First-principles data

With r2SCAN, we obtain for cesium magnesium gold selenide (CsMgAuSe2) (space group P2/c, No. 13) an ε_s of 8.9.

Calculations on VTa2SiC4 (space group P3m1, No. 156) (on the lattice of Ta2NbSiC4) with r2SCAN yield a DOS within ~0.2 eV of E_F of 0.541 states/eV per atom.

With r²SCAN+D3(BJ)-ATM, we obtain for FrCs3Br4 (space group Cmmm) (-2.25% biaxial strain in the (010) plane, other dimensions held) (remark: without LO-TO splitting) a highest phonon wavenumber at q = 0 (without LO–TO splitting) of 93 cm^-1.

Calculations on AgPdH3 (space group P63/mmc) (on the lattice of KPdH3) with HSE06 (remark: without LO-TO splitting) yield a highest phonon wavenumber at q = 0 (without LO–TO splitting) of 1430 cm^-1.

With rMS-RPBEl, we obtain for AgLaF4 (space group P4/mmm) an electron band mass of 0.64 m₀.

With PBEsol, we obtain for intermetallic SrCoAl6 (space group P4/mmm, No. 123) an elastic modulus C33 of 139.3 GPa, an elastic modulus C44 of 51.37 GPa, a VRH Poisson's ratio of 0.238, an isotropic aggregate V_P of 6.481 km s⁻¹, a transverse wave speed c_T in a polycrystalline solid of 3.799 km s⁻¹ and a Debye temperature from elastic constants of 473.0 K.

With WC, we obtain for RbLiSO4 (space group F-43m) (remark: doubtful: it includes the strain energy of another functional's geometry) an enthalpy of formation of -1.91 eV/atom.

With r²SCAN+D3(BJ), we obtain for InGaBi2S2 (space group Cm) a lowest optical-branch frequency at the BZ center (negative for an imaginary mode) of 44.80 cm^-1.